Simulation summary

At the DFT (r2SCAN) level, interstitial H in Ba6Mg21Al2 (space group I4/mmm, #139) shows a H binding energy (one added atom) of 0.92 eV, a relaxation volume of one H interstitial of -10.8 Å3 and a H-induced change in net cell magnetic moment (one atom added) of -0.90 μB. According to DFT (r2SCAN), interstitial H in Cs2Tl2Pb (space group C2/c, #15) has a H binding energy (one added atom) of -0.13 eV, a relaxation volume of one H interstitial of 4.5 Å3 and a H-induced change in net cell magnetic moment (one atom added) of 0.00 μB. At the DFT (r2SCAN) level, interstitial H in Ra2InTaO6 (space group Fm-3m) shows a H binding energy (one added atom) of -2.86 eV, a relaxation volume of one H interstitial of 14.3 Å3 and a H-induced change in net cell magnetic moment (one atom added) of 1 μB. According to r2SCAN+rVV10, interstitial H in NaCl-type ErSb (remark: 4f moments left out) has a H binding energy (one added atom) of -0.99 eV, a relaxation volume of one H interstitial of -1.3 Å3 and a H-induced change in net cell magnetic moment (one atom added) of 0.00 μB. At the DFT (r2SCAN) level, interstitial H in Nb6BiTe (space group Pm-3, #200) shows a H binding energy (one added atom) of 0.09 eV and a relaxation volume of one H interstitial of 3.4 Å3. According to DFT (r2SCAN), interstitial H in C14 MgCo2 (space group P63/mmc) has a H binding energy (one added atom) of 0.01 eV, a relaxation volume of one H interstitial of 5.2 Å3, a H-induced change in net cell magnetic moment (one atom added) of -0.25 μB and a net magnetic moment reduction caused by one added H atom of 0.25 μB. According to r2SCAN+rVV10, interstitial H in TbYAs2 (space group P4/mmm, #123) has a H binding energy (one added atom) of -0.83 eV and a relaxation volume of one H interstitial of 1.6 Å3. At the DFT (r2SCAN) level, interstitial H in Mn15Co21Zn2 (space group P-1, #2) shows a H binding energy (one added atom) of 0.09 eV, a relaxation volume of one H interstitial of 2.5 Å3, a H-induced change in net cell magnetic moment (one atom added) of -0.42 μB and a net magnetic moment reduction caused by one added H atom of 0.42 μB. According to DFT (r2SCAN), interstitial H in TiTaCN (space group P4/mmm, #123) has a H binding energy (one added atom) of -2.16 eV, a relaxation volume of one H interstitial of 3.7 Å3 and a H-induced change in net cell magnetic moment (one atom added) of 0.00 μB. According to DFT (r2SCAN), interstitial H in TiTaC2 (space group I41/amd, #141) (remark: in a cell of 16 atoms) has a H binding energy (one added atom) of -1.56 eV and a relaxation volume of one H interstitial of 2.9 Å3. At the DFT-PBEsol level, interstitial H in HfTa2B6 (space group P6/mmm, #191) shows a H binding energy (one added atom) of -2.24 eV, a relaxation volume of one H interstitial of 2.8 Å3 and a H-induced change in net cell magnetic moment (one atom added) of 0.00 μB. At the DFT (r2SCAN) level, interstitial H in IrBe (space group P-6m2, #187) shows a H binding energy (one added atom) of -0.23 eV, a relaxation volume of one H interstitial of 2.5 Å3 and a H-induced change in net cell magnetic moment (one atom added) of 0.00 μB. According to DFT (r2SCAN), interstitial H in Sc2TiAl6 (space group I41/amd, #141) has a H binding energy (one added atom) of -0.14 eV, a relaxation volume of one H interstitial of 2.1 Å3 and a H-induced change in net cell magnetic moment (one atom added) of 0.33 μB. According to DFT (r2SCAN), interstitial H in Sc2TiC2 (space group P-3m1, #164) has a H binding energy (one added atom) of 1.12 eV, a relaxation volume of one H interstitial of -2.9 Å3 and a H-induced change in net cell magnetic moment (one atom added) of -0.97 μB. According to DFT (LDA), interstitial H in Ni4Al3Ge (space group Im-3m, #229) has a H binding energy (one added atom) of -0.62 eV, a relaxation volume of one H interstitial of 3.8 Å3 and a H-induced change in net cell magnetic moment (one atom added) of 0.00 μB. According to DFT (r2SCAN), interstitial H in Mo3ReSi8 (space group C2/m, #12) has a H binding energy (one added atom) of -1.81 eV, a relaxation volume of one H interstitial of 3.6 Å3 and a H-induced change in net cell magnetic moment (one atom added) of 0.00 μB. According to DFT (r2SCAN), interstitial H in TiTe4 (space group P4/mcc, #124) has a H binding energy (one added atom) of -0.78 eV, a relaxation volume of one H interstitial of 6.0 Å3 and a H-induced change in net cell magnetic moment (one atom added) of 0.00 μB. According to DFT (r2SCAN), interstitial H in Sc4NiSi8 (space group Pmm2, #25) has a H binding energy (one added atom) of -0.11 eV, a relaxation volume of one H interstitial of 5.3 Å3 and a H-induced change in net cell magnetic moment (one atom added) of 0.00 μB. According to DFT (r2SCAN), interstitial H in MgGaCrO4 (space group Imma) has a H binding energy (one added atom) of -2.40 eV, a relaxation volume of one H interstitial of 6.4 Å3 and a H-induced change in net cell magnetic moment (one atom added) of 1 μB. According to DFT-PBEsol, interstitial H in CaNi4B (space group P6/mmm) has a H binding energy (one added atom) of 0.61 eV, a relaxation volume of one H interstitial of 2.3 Å3 and a H-induced change in net cell magnetic moment (one atom added) of 0.00 μB. At the DFT (r2SCAN) level, interstitial H in Dy3Ni6Si2 (space group Im-3m, #229) (remark: 4f moments left out) shows a H binding energy (one added atom) of 1.02 eV, a relaxation volume of one H interstitial of -0.5 Å3 and a H-induced change in net cell magnetic moment (one atom added) of 0.00 μB. At the DFT (r2SCAN) level, interstitial H in Ta8WN9 (space group R3m) shows a H binding energy (one added atom) of -1.54 eV, a relaxation volume of one H interstitial of 2.8 Å3 and a H-induced change in net cell magnetic moment (one atom added) of 0.00 μB. At the DFT (r2SCAN) level, interstitial H in CuGe2P3 (space group Cc, #9) (remark: may include the filling of a band) shows a H binding energy (one added atom) of -1.22 eV. At the BEEF-vdW level, interstitial H in L12 ScGa3 shows a H binding energy (one added atom) of -0.97 eV, a relaxation volume of one H interstitial of 5.4 Å3 and a H-induced change in net cell magnetic moment (one atom added) of 0.00 μB. According to DFT (r2SCAN), interstitial H in LiInSi2N4 (space group Pc, #7) (remark: may include the filling of a band) has a H binding energy (one added atom) of -2.27 eV. At the DFT (r2SCAN) level, interstitial H in HfTi2N3 (space group Pnma) shows a H binding energy (one added atom) of -1.96 eV, a relaxation volume of one H interstitial of 3.0 Å3 and a H-induced change in net cell magnetic moment (one atom added) of 0.00 μB. According to DFT-PBEsol, interstitial H in Ta3CrC4 (space group Pm-3m, #221) has a H binding energy (one added atom) of -1.51 eV, a relaxation volume of one H interstitial of 2.9 Å3 and a H-induced change in net cell magnetic moment (one atom added) of -0.02 μB. At the DFT (r2SCAN) level, interstitial H in Ba12Pd23B (space group P3m1, #156) shows a H binding energy (one added atom) of 0.43 eV, a relaxation volume of one H interstitial of 4.3 Å3 and a H-induced change in net cell magnetic moment (one atom added) of 0.00 μB. According to DFT (r2SCAN), interstitial H in Zn19Hf3Zr16NbN40 (space group Cm, #8) has a H binding energy (one added atom) of 2.31 eV, a relaxation volume of one H interstitial of 0.5 Å3 and a H-induced change in net cell magnetic moment (one atom added) of 0.00 μB. According to DFT (r2SCAN), interstitial H in Mg11Zn4TiS16 (space group P1, #1) has a H binding energy (one added atom) of 0.06 eV, a relaxation volume of one H interstitial of -4.1 Å3 and a H-induced change in net cell magnetic moment (one atom added) of -1 μB. According to DFT (r2SCAN), interstitial H in TiW2B4 (space group Pmma, #51) has a H binding energy (one added atom) of -1.60 eV, a relaxation volume of one H interstitial of 1.9 Å3 and a H-induced change in net cell magnetic moment (one atom added) of 0.00 μB. According to OFR2, interstitial H in Ca3Ag2Ga9 (space group Immm) (remark: in a cell of 28 atoms) has a H binding energy (one added atom) of -0.43 eV and a relaxation volume of one H interstitial of 4.4 Å3.